Crystal & Symmetry & Case & Functional & Remark & Result \\
\hline
Rh (rhodium) & Fm-3m & gadolinium on a lattice site (Gd_Rh), 1 of 27 replaced & PBEsol & - & energy of substitution -0.4 eV \\
NbTeBr3 & P2/c & neutral Nb vacancy, 40-atom cell & HSE06+D3(BJ) & - & calculated largest energy gap near the Fermi level 0.963 eV; calculated occupied-unoccupied gap 0.963 eV; net μ_spin per cell 1 μB; maximum local spin moment 0.411 μB \\
Ga₆AlAs₆Sb & R3m & neutral vacant arsenic site (Va_As) (site 5 of 6), 42-atom supercell, elemental reference states & r2SCAN+D3(BJ) & - & energy of formation 3.7 eV \\
YMoO₄ & I4₁/amd & - & HSE06 & doubtful & calculated band-gap energy 1.3 eV \\